* Ba2Zr7O16 in R-3: DFT-r2SCAN average volume of barium atoms by Bader partitioning 21.9 Å^3, average volume of zirconium atoms by Bader partitioning 10.2 Å^3, average volume of oxygen atoms by Bader partitioning 13.4 Å^3
* CaYMn4Ge4 in P4/mmm: DFT-r2SCAN average volume of calcium atoms by Bader partitioning 14.0 Å^3, average volume of yttrium atoms by Bader partitioning 16.2 Å^3, average volume of manganese atoms by Bader partitioning 14.6 Å^3, average volume of germanium atoms by Bader partitioning 24.1 Å^3